Within HSE06, monoclinic Nb$_{3}$Mo$_{2}$CrC$_{2}$N$_{4}$ (Cm) is found to have a formation enthalpy of -0.42 eV/atom.